{"formula": "(2×1) Si(001) with H termination everywhere else", "case": "band of the Si-H stretch of SiH bonded to Cl and two Si (one mode per cell) at the reacting site before the step Cl* + H* → HCl(g) (with both atoms from the first of two neighbouring top atoms that aren't dimerised (SiH-Cl and GeH-H); each site atom also has an outer H), lateral cell size 2.4 nm²", "xc": "r2SCAN+rVV10", "mean bond length ⟨r⟩ of the stretching bonds [angstrom]": 1.490, "longitudinal Cartesian force constant between the bonded atoms [eV/Å²]": 15.8}
{"formula": "CH₂F₂ on hydroxylated monoclinic ZrO₂(-111) with 4.5 bridging OH per nm²", "case": "intact molecule, surface coverage 0.75 nm^-2", "xc": "rev-vdW-DF2//r2SCAN+rVV10", "remark": "not checked against measurements", "ΔE_ads (negative means binding) [eV]": -0.50}
{"formula": "the reaction SiI2CH3* → SiICH3* + I* on Si-terminated PtSi(011) (axes b < a < c)", "xc": "rev-vdW-DF2", "remark": "this method missed its lab check; no saddle, as the path falls straight to the products", "ΔE_max of the proposed path vs. adsorbed reactant [eV]": 0.16}
{"formula": "the reaction cyclo[C(CCH)CHCHCHCH]* → cyclo[C(CCH)CCHCHCH]* + H* on Al/Co-terminated CoAl(110)", "xc": "RPBE//rev-vdW-DF2", "energy barrier for the surface reaction from the adsorbed initial state [eV]": 0.57}
{"formula": "the reaction Al(CH3)I2* → Al(CH3)I* + I* on Cu(111)", "xc": "r2SCAN+rVV10//rev-vdW-DF2", "remark": "the same calculation in rev-vdW-DF2 missed its lab check", "energy barrier for the surface reaction from the adsorbed initial state [eV]": 0.02, "transition-state level on the energy profile, with the gas-phase reactant as zero [eV]": -2.73}
{"formula": "(0001)-oriented wurtzite Al₀.₆₇Sc₀.₃₃N between shorted (111)-oriented aluminum electrodes", "case": "single-domain ordered-alloy slab with 10 cation planes, minority cations forming zigzag chains, fcc aluminum strained to fit the slab, atomically abrupt interfaces", "xc": "TASK on r2SCAN+rVV10 geometries", "remark": "the same calculation in HSE06 missed its lab check; an electrode reconstructed", "electron barrier height for polarization directed away from the interface [eV]": 1.26, "electron barrier height for polarization directed toward the interface [eV]": 1.47, "Schottky barrier for holes Φ_Bp (P away from the contact) [eV]": 2.72, "p-type Schottky barrier with polarisation pointing towards the interface [eV]": 2.51}
{"formula": "CO adsorbed on Mo(110)", "case": "simulation cell of 1.12 nm² in the surface plane", "xc": "r2SCAN+rVV10//rev-vdW-DF2", "average E_ads at 0.9 adsorbates/nm², negative for exothermic adsorption [eV]": -2.19, "average E_ads at 3.6 adsorbates/nm², negative for exothermic adsorption [eV]": -2.29, "average E_ads at 5.3 adsorbates/nm², negative for exothermic adsorption [eV]": -2.16, "average E_ads at 7.1 adsorbates/nm², negative for exothermic adsorption [eV]": -2.06, "average E_ads at 8.9 adsorbates/nm², negative for exothermic adsorption [eV]": -1.99, "average E_ads at 10.7 adsorbates/nm², negative for exothermic adsorption [eV]": -1.95}
{"formula": "the gas-phase reaction NiCl2 → NiCl + Cl", "xc": "r2SCAN-D4//PBE0-D3(BJ)", "heat of reaction, ΔH, at 298 K [kJ/mol]": 411.4}
{"formula": "aqueous-phase acidic hydrolysis of the silicon–nitrogen bond by H₃O⁺ in silicon nitride modeled as the Si(NH₂)₂F-NHSiH₃ cluster", "case": "no further explicit waters, etchant at 1 mol/L, an alternative to the lowest path found, associative path", "xc": "ωB97M-V/C-PCM//B3LYP-D4", "remark": "this method missed its lab check; with so few waters the separated reactants lie too high, so the etchant seems too reactive; ωB97M-V's Si-N barriers are far below those from measured etch rates", "effective activation Gibbs energy at 25 °C (maximum rise above the lowest preceding minimum, reactants included) [kJ/mol]": 138.0}
{"formula": "vacant O site near the interface of SiO₂ on 4H-SiC (0001) and (000-1)", "case": "0.4 Å into the amorphous SiO2 from interface 2, the C face, (000-1), of 4H-SiC against SiO2, total charge 0, reaction: Si-C + H2 → Si-H + H-C", "xc": "RPBE", "remark": "one path at one site in one model; not checked against measurements", "initial-state energy on the reaction path, measured from the bare neutral site and isolated H₂ [eV]": 1.09, "E_TS relative to neutral site + H₂(g) [eV]": 1.76, "formation energy of the final state from the neutral site and gas-phase H₂ [eV]": -0.92}
{"formula": "amorphous MoO3 with 4.1 OH per nm² (a model of molybdenum's native oxide)", "case": "reaction O-[C3H9Si]* + MoO2Cl2 → O-MoOCl2(O[C3H9Si])* at a full inhibitor layer of (dimethylamino)trimethylsilane (bound by SiMe3(NMe2) + H* → SiC3H9* + C2H7N; 2.7 per nm²), 1.46 nm² cell, gas at 10 Pa", "xc": "transition-state theory on rev-vdW-DF2//r2SCAN+rVV10", "remark": "not checked against measurements; from a constrained structure, not a true saddle; one patch of a glass that a learned potential made; with estimated vibrations", "log10(k/s⁻¹) from the adsorbed state at 400 °C": 5.7}
{"formula": "substitutional H on an O site in amorphous indium silicon oxide (In/Si = 5/1)", "case": "H bound to a pair of In atoms at distances of 1.76 and 2.29 Å, q = +1, no O closer to H than the one at 2.44 Å", "xc": "r²SCAN", "remark": "a learned potential made the glass; this method's wavenumbers just missed their lab check", "highest harmonic wavenumber of H [cm^-1]": 1624, "H Bader charge [e]": -0.40}